Computed values

[DFT-HSE06] ZrMoN (space group P4/nmm), (100) surface, 4.8 Å film (remark: doubtful: it includes the strain energy of another functional's geometry): surface formation energy = 3.20 J m-2
[N12] rhombohedral ZrHfAsP(11-20) slab (space group R3m), t_film = 3.7 Å: workfunction = 4.10 eV